At the r2SCAN+U+rVV10 level, rhombohedral Na2MoBr6 (R-3) shows a magnetisation of 0.090 T.
At the r2SCAN+U level, trigonal Ba3Fe2RuO9 (P-3m1) shows a magnetisation of 0.12 T and a spin polarisation at Fermi level of 100 %.
According to r2SCAN meta-GGA, orthorhombic MnFe6Al (Cmmm) has a magnetisation of 1.23 T and a spin polarisation at Fermi level of -66 %.
At the r2SCAN meta-GGA level, orthorhombic Pd14CuIn (Amm2) shows a magnetisation of 0.17 T and a spin polarisation at Fermi level of -59 %.
At the r2SCAN meta-GGA level, tetragonal La2NiAuN (P4/mmm) shows a magnetisation of 0.091 T and a spin polarisation at Fermi level of -24 %.
According to r2SCAN meta-GGA, ZrFe4Sb (F-43m) has a magnetisation of 1.19 T and a spin polarisation at Fermi level of -88 %.
At the r2SCAN meta-GGA level, La4Cd2TlIn (R-3m) shows a magnetisation of 0.084 T and a spin polarisation at Fermi level of 2 %.
At the r2SCAN+U level, monoclinic CoPd2F9 (C2) shows a magnetisation of 0.16 T.
According to r2SCAN meta-GGA, Ta2CoRu5B2 (P4/mbm) has a magnetisation of 0.33 T and a spin polarisation at Fermi level of 10 %.
At the r2SCAN meta-GGA level, hexagonal La5Pb3 (P6_3/mcm) shows a magnetisation of 0.12 T and a spin polarisation at Fermi level of 71 %.
At the r2SCAN+U level, rhombohedral NaBa3NpO6 (R-3c) shows a magnetisation of 0.12 T.
At the r2SCAN meta-GGA level, hexagonal LaCrSi3 (P6_3/mmc) shows a magnetisation of 0.24 T and a spin polarisation at Fermi level of -8 %.
At the r2SCAN+rVV10 level, orthorhombic Ag3SnCl8 (C222) shows a magnetisation of 0.009 T and a spin polarisation at Fermi level of -60 %.
At the r2SCAN+rVV10 level, rhombohedral K4BiPu3S8 (R-3m) shows a magnetisation of 0.41 T.
According to r2SCAN+rVV10, trigonal CsAgIrCl6 (P312) has a magnetisation of 0.041 T and a spin polarisation at Fermi level of -100 %.
According to r2SCAN+U, monoclinic Cu5Cr2O2(PO4)4 (C2/m) has a magnetisation of 0.037 T.